According to LDA (VWN), K2Li4LaAcAs4 (C2/m, No. 12) has a hole effective mass (harmonic mean over directions) of 0.344 mₑ.